Computed values

We ran PBEsol on the (11-20) Au2SnSb surface (space group R3m, #160) (8.3 Å film) and found that its theoretical band-gap energy is 0.00 eV.
When SrPtZn (space group P4/nmm, #129) is calculated with r2SCAN, the theoretical band-gap energy is 0.00 eV.
When Ge3SeTe2 (space group P3m1, #156) is calculated with HSE06, the theoretical band-gap energy is 0.77 eV.
When the (110) BaCd2 surface (space group Imma, #74) (11.0 Å film) is calculated with HSE12, the theoretical band-gap energy is 0.00 eV.